According to r2SCAN+rVV10, the Sr3V2O8(0001)/Ge(100) interface has a work of separation of 0.605 J/m², a shortest distance across of 1.93 Å and an interface dipole of -3.10 eV.
According to r2SCAN+rVV10, the Sr3P4(100)/Bi4Si3O12(110) interface has a work of separation of 1.36 J/m², a shortest distance across of 2.36 Å and an interface dipole of 0.517 eV.
At the HSE06 + SOC level, In0.1875Al0.0625Ga0.75As/Al0.375Ga0.625As0.125P0.875 on GaAs(001) shows an electron barrier from the first layer into the second of 0.134 eV, a hole barrier from the first layer into the second of 0.502 eV, a calculated first layer's gap of 1.12 eV and a calculated second layer's gap of 1.76 eV.
According to r2SCAN+rVV10, the Ag(111)/RbSmO2(10-14) interface has a shortest distance across of 2.35 Å and an interface dipole of 2.16 eV.
According to HSE06 + SOC, an In0.0625Ga0.9375N/In0.1875Ga0.8125N heterostructure, (0001) orientation, at the in-plane lattice constant of ZnO (remark: this method failed a lab check: barrier for holes) has a hole barrier from the first layer into the second of -0.189 eV.
At the r2SCAN+rVV10 level, the ScBO3(10-14)/TeO2(100) interface shows a work of separation of 0.805 J/m², a shortest distance across of 2.16 Å and an interface dipole of 1.34 eV.
According to r2SCAN+rVV10, the Cu(100)/ScNbO4(010) interface has a shortest distance across of 2.06 Å and an interface dipole of 0.819 eV.
At the r2SCAN with HSE06 band edges level, a WGe2 contact on Ge(110) shows an electron barrier of 0.668 eV and a hole barrier of -0.0158 eV.
According to r2SCAN+rVV10, the Rb3AuO(100)/BaSrTi2O6(110) [perovskite (100)] interface, coincidence cell 2 has a shortest distance across of 1.74 Å.
According to r²SCAN, Li1 Nb2 O5 (Cmcm) has a shear modulus of 50 GPa and a Young's modulus of 134 GPa.
At the HSE06 with r2SCAN's spin-orbit shift level, monolayer BiOCl stacked on monolayer WS2 shows a calculated lower sheet's gap of 2.04 eV and a calculated upper sheet's gap of 3.51 eV.
According to r2SCAN+rVV10, a film of Pt(001) on La2O3(0001) (A-type sesquioxide structure) (remark: this method failed a lab check: a work of adhesion's change between two substrates) has a work of separation of 1.41 J/m², a work of adhesion (at most twice the metal's surface energy) of 1.41 J/m² and a contact angle of 116 degrees.
At the r²SCAN level, N6 Y5 Zr1 (C2/m) shows an energy of formation of -1.97 eV per atom.
According to r2SCAN+rVV10, the Ag(111)/K2PtCl6(111) interface has a shortest distance across of 2.65 Å and an interface dipole of -0.644 eV.
At the r2SCAN+rVV10 level, I4/mcm Ta2B(001) on Pm-3m PaIr3(100) shows a work of separation of 6.65 J/m², a shortest distance across of 2.57 Å and a contact potential of -0.133 eV.
According to r2SCAN+rVV10, the Pd(111)/As(0001) interface has a work of separation of 2.21 J/m², a shortest distance across of 2.33 Å and a contact potential of 0.892 eV.
At the r2SCAN+rVV10 with HSE06 band edges level, Bi2Te3(0001) covered by Ca2AsI(0001) shows a valence offset (film less substrate) of 0.134 eV and a conduction offset (film less substrate) of 1.98 eV.
According to r2SCAN+rVV10, Fm-3m Ir(100) on I-43m Li3NbO4(100) has a shortest distance across of 2.18 Å and an interface dipole of 1.90 eV.
According to r2SCAN+rVV10 with HSE06 band edges, BaHCl(001) covered by CuGaO2(01-12) has a valence offset (film less substrate) of 0.979 eV and a conduction offset (film less substrate) of -1.01 eV.
According to r2SCAN+rVV10, monolayer ZrSe3 stacked on monolayer BiTeI has a binding energy of 12.8 meV/Å², a spacing of 3.62 Å and an interface dipole of -0.0126 eV.
According to r2SCAN+rVV10, the Hf2S(0001)/GeSe(100) interface has a shortest distance across of 2.63 Å and an interface dipole of 0.786 eV.
According to r2SCAN+rVV10 with HSE06 band edges, Au(111) on AlP(111)B, coincidence cell 2 (remark: this method failed a lab check: a barrier's change between two metals on one substrate) has an electron barrier of 0.846 eV and a hole barrier of 1.42 eV.
According to r2SCAN+rVV10, the PrMg(100)/PbSe(100) interface (remark: this method failed a lab check: work of separation) has a work of separation of 1.63 J/m².
According to r2SCAN+rVV10, P63/mmc Zr3Al3C5(0001) on Fm-3m Cu(111), fit 2 has a work of separation of 3.06 J/m², a shortest distance across of 2.39 Å and a contact potential of -1.98 eV.